Simulation summary

compound; symmetry; functional; magnetic moment [μB per atom]
Hf2Ni2Sn; P42/mnm; r²SCAN; 0.0
Eu3AuO6; P-1; r²SCAN; 1.8
Ni2MnIn3Cl9; Cmmm; r²SCAN+U+rVV10; 0.0
EuOsB4; Cmmm; r²SCAN; 1.0